DFT results

* Fe₁₀CoPd [C2/m]: TM (remark: doubtful: it includes the strain energy of another functional's geometry) energy of mixing from Fe5Co and Fe5Pd in the Cmmm structure 8.909 meV/atom